At the r2SCAN level, CuRh₂Ir₂ in Cm, #8 (pressure: 20 GPa) shows a density of states within about 0.2 eV of the Fermi level of 0.860 states/eV per atom.
At the HISS+SOC level, V₄TaHf in F4̄3m, #216 shows a density of states within about 0.2 eV of the Fermi level of 1.135 states/eV per atom.
At the PBEsol level, Y₃PS₂ in P3̄m1, #164 shows a density of states within about 0.2 eV of the Fermi level of 0.361 states/eV per atom, a shear modulus (Hill average) of 58.25 GPa, a Young's modulus (Hill average) of 145.9 GPa, an elastic constant C11 of 172.5 GPa, an elastic constant C12 of 50.72 GPa and an elastic constant C13 of 72.84 GPa.
At the rev-vdW-DF2 level, Ag₃Li in Pm3̄m, #221 (remark: doubtful) shows a density of states within about 0.2 eV of the Fermi level of 0.337 states/eV per atom and a mean Fermi velocity of 9.638 10⁵ m/s.
According to r2SCAN+rVV10, Pd₂PtTi in P4/mmm, #123 (in the unit cell of HfPtPd₂) (remark: doubtful: the average over energy may be far from the value at the Fermi level itself, and can even change the other way) has a density of states within about 0.2 eV of the Fermi level of 0.420 states/eV per atom and a mean Fermi velocity of 2.396 10⁵ m/s.
At the HSE06 level, TiNb2 in Cmcm shows a density of states within about 0.2 eV of the Fermi level of 1.000 states/eV per atom.
At the r2SCAN level, GaIrV in P6̄2m, #189 shows a density of states within about 0.2 eV of the Fermi level of 0.480 states/eV per atom.
According to r2SCAN, Ta₄C in I4₁/amd, #141 (in the unit cell of V₄C) has a density of states within about 0.2 eV of the Fermi level of 0.532 states/eV per atom.
According to LDA (VWN), LaCu2Al3 in P6/mmm has a density of states within about 0.2 eV of the Fermi level of 0.323 states/eV per atom.
According to vdW-DF-cx, omega-phase Ti (-1.2% [11̄00] uniaxial strain) (remark: doubtful: the average over energy may be far from the value at the Fermi level itself, and can even change the other way) has a density of states within about 0.2 eV of the Fermi level of 1.006 states/eV per atom.
At the HSE03 level, TaPd2Ni in P4/mmm (-1.2% biaxial strain in the (001) plane) shows a density of states within about 0.2 eV of the Fermi level of 0.689 states/eV per atom, a spin polarisation near the Fermi level of 80.14 %, a largest spin moment on one atom of 0.446 μB, an energy relative to the unstrained cell of 4.375 meV/atom and a mean in-plane stress, positive in tension of -4.102 GPa.
At the WC level, BaAu2InS4 in I222 shows a density of states within about 0.2 eV of the Fermi level of 0.337 states/eV per atom.
At the PBEsol level, TiGa₂In₂N₅ in R3m, #160 shows a density of states within about 0.2 eV of the Fermi level of 0.261 states/eV per atom, a spin polarisation near the Fermi level of -3.24 % and a largest spin moment on one atom of 0.312 μB.
At the HSE06 level, Ti₄SeS in P6̄m2, #187 (in the unit cell of Hf₄SeS) (remark: doubtful: the average over energy may be far from the value at the Fermi level itself, and can even change the other way) shows a density of states within about 0.2 eV of the Fermi level of 0.602 states/eV per atom.
At the HSE06 level, TiLaP₂ in R3̄m, #166 shows a density of states within about 0.2 eV of the Fermi level of 0.404 states/eV per atom and a mean Fermi velocity of 5.860 10⁵ m/s.
According to HSE06, IrB in P4/nmm, #129 has a density of states within about 0.2 eV of the Fermi level of 0.234 states/eV per atom and a mean Fermi velocity of 6.803 10⁵ m/s.
According to r2SCAN, Cu3Ag in I4/mmm has a density of states within about 0.2 eV of the Fermi level of 0.278 states/eV per atom, a mean Fermi velocity of 11.52 10⁵ m/s, a Drude plasma energy (mean over directions) of 9.056 eV, a Drude plasma energy (in the basal plane) of 8.985 eV, a resistivity times mean free path, ρλ (mean over directions) of 7.279 10⁻¹⁶ Ω m² and a resistivity times mean free path, ρλ (in the basal plane) of 7.331 10⁻¹⁶ Ω m².
According to r2SCAN, PtRh₂ScB in P4/mmm, #123 (in the unit cell of ScRh₂NiB) has a density of states within about 0.2 eV of the Fermi level of 0.071 states/eV per atom.
According to r2SCAN, L10 IrTa (+1.5% [100] uniaxial strain) has a density of states within about 0.2 eV of the Fermi level of 0.711 states/eV per atom, a mean Fermi velocity of 6.453 10⁵ m/s, an energy relative to the unstrained cell of 4.158 meV/atom and a uniaxial stress, positive in tension of 5.317 GPa.
At the HSE06 level, Nb₂V₂CN₃ in Pmm2, #25 shows a density of states within about 0.2 eV of the Fermi level of 0.400 states/eV per atom.
At the rVV10 level, AlInTi₂ in P4/mmm, #123 shows a density of states within about 0.2 eV of the Fermi level of 0.877 states/eV per atom and a mean Fermi velocity of 2.957 10⁵ m/s.
At the r2SCAN level, LaIr2Zn2B in P4/mmm shows a density of states within about 0.2 eV of the Fermi level of 0.211 states/eV per atom, a Drude plasma energy (mean over directions) of 2.791 eV, a Drude plasma energy (in the basal plane) of 2.652 eV, a Drude plasma energy (along c) of 3.049 eV, a resistivity times mean free path, ρλ (mean over directions) of 33.89 10⁻¹⁶ Ω m² and a resistivity times mean free path, ρλ (in the basal plane) of 36.16 10⁻¹⁶ Ω m².
At the SCAN level, PtFrF₆ in R3̄m, #166 ((0001) biaxial strain, ε∥ = +2%, ε⊥ = 0) shows a density of states within about 0.2 eV of the Fermi level of 1.729 states/eV per atom.
At the r2SCAN level, Ti₆C in P3̄1m, #162 (in the unit cell of Ti₆N) shows a density of states within about 0.2 eV of the Fermi level of 0.724 states/eV per atom.